At the DFT (r2SCAN) level, a Ga atom (bonded to 4 O; 3.53 Å from the defect) at an O vacancy (charge 0; the missing O was bonded to 3 Ga; nearest metals Ga at 1.5 Å, Ga at 1.8 Å, Ga at 2.1 Å, Ga at 3.2 Å and Ga at 3.5 Å) in amorphous indium-gallium oxide (1:5 In:Ga) (remark: such values missed their lab check; a learned potential made the glass) shows a nuclear quadrupole coupling constant C_Q of ⁷¹Ga of -16.7 MHz and a quadrupolar asymmetry parameter η$_{Q}$ of 0.04. According to r2SCAN with semicore states, a Ga atom (bonded to 5 O at 1.86 to 2.19 Å) in a-InGaZnO$_{4}$ obtained at a quenching rate of 270 K ps⁻¹ (quenched structure 2, no defects) (remark: such values missed their lab check; a learned potential made the glass) has a nuclear quadrupole coupling constant C_Q of ⁷¹Ga of 22.2 MHz. At the HSE06 on r2SCAN geometries level, a Ga atom (neighbours O at 1.82, 1.85 and 1.86 Å; H at 1.60 Å; nearest metal Ga at 3.05 Å; 1.6 Å from the defect) at interstitial H (charge -1; as H on metal; nearest metals Ga at 1.6 Å, In at 1.9 Å, Ga at 2.7 Å, In at 2.9 Å and Ga at 3.0 Å) in amorphous indium-gallium oxide (1:1 In:Ga) (remark: such values missed their lab check; a learned potential made the glass; usually not the lowest form at this charge) shows a nuclear quadrupole coupling constant C_Q of ⁷¹Ga of 17.1 MHz and a quadrupolar asymmetry parameter η$_{Q}$ of 0.19. According to LAK on r2SCAN geometries, a Ga atom (bonded to 4 O at 1.85 to 1.89 Å) in amorphous phase of In-Ga-Zn-O with 2:2:1 cation stoichiometry (quenched structure 7, no defects) (remark: such values missed their lab check; a learned potential made the glass) has a nuclear quadrupole coupling constant C_Q of ⁷¹Ga of 25.1 MHz. At the DFT (r2SCAN) level, a Ga atom (neighbours O at 1.83, 1.83, 1.84 and 1.87 Å; nearest metal Zn at 3.10 Å; 2.27 Å from the defect) at interstitial H (charge +1; as a hydroxyl; nearest metals Ga at 2.3 Å, Zn at 2.3 Å, Ga at 2.4 Å, Ga at 2.6 Å and Zn at 2.8 Å) in amorphous gallium-zinc oxide (1:1 Ga:Zn) (remark: such values missed their lab check; a learned potential made the glass) shows a nuclear quadrupole coupling constant C_Q of ⁷¹Ga of 4.7 MHz and a quadrupolar asymmetry parameter η$_{Q}$ of 0.63. According to DFT (r2SCAN), a Ga atom (bonded to 4 O at 1.83 to 1.87 Å) in amorphous phase of In-Ga-Zn-O with 2:1:1 cation stoichiometry (quenched structure 7, no defects) (remark: such values missed their lab check; a learned potential made the glass; the sign means little, as η is near 1) has a nuclear quadrupole coupling constant C_Q of ⁷¹Ga of 7.2 MHz and a quadrupolar asymmetry parameter η$_{Q}$ of 0.97. According to DFT (r2SCAN), a Ga atom (bonded to 4 O; 3.29 Å from the defect) at an O vacancy holding one H (charge +1; as H on metal; the missing O was bonded to 1 Ga and 2 Zn; nearest metals Ga at 1.7 Å, Zn at 1.9 Å, Zn at 2.9 Å, Ga at 3.4 Å and Zn at 3.4 Å) in amorphous phase of In-Ga-Zn-O with 1:1:4 cation stoichiometry (remark: such values missed their lab check; a learned potential made the glass) has a nuclear quadrupole coupling constant C_Q of ⁷¹Ga of -9.1 MHz and a quadrupolar asymmetry parameter η$_{Q}$ of 0.84. At the LAK on r2SCAN geometries level, a Ga atom (bonded to 5 O; 3.44 Å from the defect) at interstitial H (charge +1; as a hydroxyl; nearest metals Zn at 2.2 Å, In at 2.5 Å, In at 2.6 Å, In at 2.7 Å and In at 2.9 Å) in amorphous phase of In-Ga-Zn-O with 10:1:1 cation stoichiometry (remark: such values missed their lab check; a learned potential made the glass) shows a nuclear quadrupole coupling constant C_Q of ⁷¹Ga of -11.9 MHz. At the HSE06 on r2SCAN geometries level, a Ga atom (bonded to 4 O; 3.44 Å from the defect) at an O vacancy (charge +2; the missing O was bonded to 2 In and 2 Zn; nearest metals Zn at 2.2 Å, In at 2.4 Å, In at 2.5 Å, Zn at 2.7 Å and Ga at 3.4 Å) in amorphous phase of In-Ga-Zn-O with 3:1:1 cation stoichiometry (remark: such values missed their lab check; a learned potential made the glass; the sign means little, as η is near 1) shows a nuclear quadrupole coupling constant C_Q of ⁷¹Ga of -9.1 MHz. According to LAK on r2SCAN geometries, a Ga atom (bonded to 4 O at 1.79 to 1.91 Å) in amorphous phase of In-Ga-Zn-O with 1:3:2 cation stoichiometry (quenched structure 1, no defects) (remark: such values missed their lab check; a learned potential made the glass) has a nuclear quadrupole coupling constant C_Q of ⁷¹Ga of 16.8 MHz. According to LAK on r2SCAN geometries, a Ga atom (bonded to 4 O at 1.81 to 1.84 Å) in amorphous gallium-zinc oxide (5:1 Ga:Zn) (quenched structure 1, no defects) (remark: such values missed their lab check; a learned potential made the glass) has a nuclear quadrupole coupling constant C_Q of ⁷¹Ga of -8.0 MHz. At the LAK on r2SCAN geometries level, a Ga atom (bonded to 4 O; 3.54 Å from the defect) at interstitial H (charge +1; as a hydroxyl; nearest metals Zn at 2.4 Å, In at 2.5 Å, In at 2.8 Å, In at 3.0 Å and In at 3.1 Å) in amorphous phase of In-Ga-Zn-O with 5:1:3 cation stoichiometry (remark: such values missed their lab check; a learned potential made the glass; the sign means little, as η is near 1) shows a nuclear quadrupole coupling constant C_Q of ⁷¹Ga of 17.9 MHz.